Simulation summary

At the transition-state theory on r²SCAN+rVV10 level, one Mg adatom at the A step of Ir(111), the step with a square microfacet (remark: this method missed its lab check on barriers; only a scale, as the barrier is under 3 kT) shows a rate per path of hopping on the terrace (250 °C) of 2e+11 s⁻¹ and a rate per path of hopping on the terrace (400 °C) of 3.7e+11 s⁻¹.
At the HSE06 level, the Mg_Zr-C_O complex in monoclinic ZrO2 (space group No. 14) (charge -1, spin 1/2, on the O site with 3 Zr at a mean 2.09 Å, about C1 symmetry, nucleus: O with 4 Zr at 2.15 to 2.29 Å, 4.77 Å from the atom with the most spin) (remark: this charge is never the stable one) shows a principal ¹⁷O hyperfine value (smallest in size) of -3.13 MHz, a principal ¹⁷O hyperfine value (middle in size) of -3.16 MHz, a principal ¹⁷O hyperfine value (largest in size) of -6.46 MHz and a core-polarization part of the isotropic ¹⁷O hyperfine coupling of 0.79 MHz.
According to r²SCAN, interstitial hydrogen near the Si3N4/Si(111) heterointerface (d = 3.1 Å from interface 2 into the a-Si3N4, q = +1: bonded to 2 Si, q = -1: bonded to 1 Si, Fermi level at the valence-band maximum of Si, relative to H2 molecules) (remark: one site in one model; its depth differs with its charge; not checked against measurements) has a formation energy (charge -1) of -0.08 eV.
According to PBEsol ΔSCF on r²SCAN+rVV10 geometries, a surface Co atom (bonded to H and 9 Co, and to Si of the adsorbate; 0.1 Å above the adsorbate-free surface's top heavy atom; one of 3 alike) beside the adsorbed product of the step SiH3* → SiH2* + H* (earlier: SiH4 dissociates at its bond to H) on clean Co(0001) surface (surface coverage 1.19 nm⁻²) (remark: its lab check passed, but had no case like this; its calibration, in a metal, may not carry over; the product may have lower forms; about the mean of a spin-split line) has a core-level Co 2p3/2 binding energy (from the Fermi level, calibrated to one measured line) of 778.27 eV.